Calculated properties

1. Cs2OsP2 [Ibam]: r²SCAN+rVV10 colour CIELAB (L*) 56, colour CIELAB (a*) -2, colour CIELAB (b*) -6, colour CIELAB (C*) 6
2. La2ZnN2 [I4/mmm]: r2SCAN colour CIELAB (L*) 73, colour CIELAB (a*) -11, colour CIELAB (b*) 11, colour CIELAB (C*) 16